| compound | space group | case | method | remark | result |
|---|---|---|---|---|---|
| hydroxylated wurtzite ZnO(0001), with 5.6 bridging OH per nm² | - | surface Zn atom (bonded to 3 O; 1.5 Å below the adsorbate-free surface's top heavy atom) beside intact adsorbed Si2H6, coverage 0.92 per nm² | r2SCAN ΔSCF on r2SCAN+rVV10 geometries | its lab check passed, but had no case like this; the slab has an unscreened polarization field; the slab's own field lowers the top's lines by roughly 0.2 eV against the substrate's; its calibration, in a metal, may not carry over; at best metastable, as a reacted form is lower; a bond of the surface opens | core-level Zn 2p3/2 binding energy (from the vacuum level of the adsorbate-free surface, calibrated to one measured line) 1024.56 eV |
| aqueous-phase oxidation of Ge(SiH3)2(OH)-SiH3 at its Ge-Si bond by a peracetic acid/HF mixture (SiGe cluster model) | - | 3 extra explicit H2O, preassociated etchant at 1 mol/L, concerted oxidation | LC-ωPBE-D3(BJ)/SMD//B3LYP-D4 | this method missed its lab check; ωB97M-V's barriers for Ge and SiGe are far above those from measured etch rates | Gibbs energy barrier at 25 °C (largest rise from the reactants or any minimum reached first, even off the path) 88.0 kJ/mol; log10 of the Eyring rate per bond in s⁻¹ (25 °C, 1 mol/L of preassociated etchant) -2.6 |
| pristine β-Ga2O3(010) | - | Cl atom (bonded to Si, and to Ga of the surface) of intact adsorbed SiMe3Cl, adsorption density 0.73 nm⁻² | HSE06 ΔSCF on r2SCAN+rVV10 geometries | not checked against measurements; the surface is metastable, as it has a lower form; at best metastable, as a reacted form is lower | core-level Cl 2p3/2 binding-energy shift (relative to Cl bonded to Si in gaseous SiMe3Cl) 1.02 eV |
| amorphous GaZnO_x (Ga/Zn = 1/2) | - | O atom (bonded to 4 Zn; 3.01 Å from the defect) at an O vacancy with one H 3.9 Å away (charge -1; as H on metal; the missing O was bonded to 4 Zn; the metals nearest to the vacant site are Zn at 1.6 Å, Zn at 1.8 Å, Zn at 1.9 Å, Zn at 2.1 Å and Zn at 2.9 Å) | r2SCAN | such values missed their lab check; a learned potential made the glass; it may ionize in a larger cell; metals trap two of the electrons, and in HSE06 such forms are almost never as stable as charge +1 | quadrupole coupling C_Q of ¹⁷O -2.53 MHz; field-gradient asymmetry η 0.45 |
| zinc-blende AlP | F-43m | vanadium (V, which isn't a vacancy) on Al's site | r2SCAN | - | Bader charge of the V atom (defect charge +1) 1.38 e; Bader charge of the V atom (defect charge 0) 1.32 e; Bader charge of the V atom (defect charge -1) 1.19 e |
| Al | Fm-3m | substitutional-interstitial Ru-H pair (Ru on the Al site), supercell, N_sites = 108 | PBEsol on rescaled r2SCAN geometries | not checked against measurements | binding energy (of the most stable configuration found, positive if they attract) 0.069 eV |
| non-polar orthorhombic (Pbcn) Hf0.5Zr0.5O2 with Sr on 6.25% of the cation sites and Nb on 12.5% of the cation sites | - | stress-free, one quasi-random Hf13Zr13Nb4Sr2O64 cell | HSE06 on r2SCAN+rVV10 geometries | not checked against measurements | energy relative to the polar Pca21 phase -1.1 meV per formula unit |
| amorphous In-Zn oxide (In:Zn = 5:1) | - | O atom (of a hydroxyl; neighbours In at 2.22 Å (which has 5 O), In at 2.26 Å (5 O), In at 2.27 Å (6 O); H at 1.002 Å; 1.0 Å from the defect) at interstitial H (charge +1; as a hydroxyl; nearest metals In at 2.5 Å, In at 2.6 Å, In at 2.7 Å, In at 2.8 Å and Zn at 2.9 Å) | LAK with a full core hole on r2SCAN geometries | such values missed their lab check; a learned potential made the glass | shift of the onset of the O K-edge absorption (relative to the same atom without the defect) 1.66 eV; shift of the centroid of the O K-edge absorption (relative to the same atom without the defect) 1.37 eV |
| rutile GeO2 | P42/mnm | beryllium interstitial migration, path: the lowest for long-range travel along one line, charge +2 | HSE06 | not checked against measurements | migration barrier 0.64 eV; migration volume (positive if pressure raises the barrier) 0.8 Å³; slope of the migration barrier with tensile biaxial strain in the (001) plane -58 meV/%; slope of the migration barrier with tensile strain under uniaxial stress along [100] (minimum over orientations) -25 meV/%; slope of the migration barrier with tensile strain under uniaxial stress along [100] (maximum over orientations) -6 meV/% |
| interface model of orthorhombic Hf0.5Zr0.5O2(100) on a-SiO2 | - | O vacancy with 2 Al in place of Hf and Zr beside it (charge +2; 1.2 Å into the orthorhombic Hf0.5Zr0.5O2 from the interface; nearest its centre are O at 1.2 Å, Al at 1.7 Å and Al at 1.9 Å) in a stack | PBEsol on HSE06 geometries | atoms' shifts narrowly missed their lab check; one small model of the interface; the alloy is an ordered stand-in | initial-state O 1s binding-energy shift caused by the defect (one atom 1.2 Å from the defect's centre) 0.67 eV; initial-state O 1s binding-energy shift caused by the defect (one atom 2.3 Å from the defect's centre) 0.15 eV; initial-state O 1s binding-energy shift caused by the defect (one atom 2.6 Å from the defect's centre) 0.10 eV; initial-state O 1s binding-energy shift caused by the defect (one atom 2.7 Å from the defect's centre) 0.26 eV; initial-state O 1s binding-energy shift caused by the defect (one atom 2.8 Å from the defect's centre) 0.18 eV; initial-state O 1s binding-energy shift caused by the defect (one atom 3.0 Å from the defect's centre) 0.25 eV |
| [Sr(C2H4NO2)(OH)(H2O)6] species in an aqueous medium | - | distorted dodecahedral, singlet, ligand bound by 1 carboxyl O; ligand, in any protonation state: glycinate | B3LYP-D4/C-PCM with no outer waters | - | highest harmonic wavenumber 3848 cm-1 |
| Ga vacancy near the SiO2/GaN(1-100) interface | - | 0.6 Å into the GaN from interface 2, at a site bonded to 3 N + 1 O, Fermi level at the VBM of GaN, against α-Ga | r2SCAN | one site in one model; not converged with the cell's size; not checked against measurements | formation energy (charge -3) 12.73 eV |